DFT results

According to ωB97M-V//r2SCAN+rVV10, the reaction O-H* + HfCp2Me2 → O-Hf(C5H5)2Me* + CH4 (HfCp2Me2 = bis(cyclopentadienyl)dimethylhafnium) at a full inhibitor layer of (dimethylamino)trimethylsilane (bound by SiMe3(NMe2) + H* → SiC3H9* + C2H7N; 2.8 per nm²), less one molecule per cell, on a-SiO2 with a surface OH coverage of 4.1 per nm² (supercell area of 1.45 nm²) (remark: not checked against measurements; one patch of a glass that a learned potential made; the slab has a lower form) has an apparent activation energy relative to the separated reactants of 0.23 eV, an activation barrier from the adsorbed state of 1.11 eV, a change in transition-state energy on inhibition, inhibited minus uninhibited, most favourable site on each surface of 0.88 eV, a reaction energy before product desorption, relative to the separated reactants of -1.84 eV and an E(separated products) − E(separated reactants) of -1.78 eV.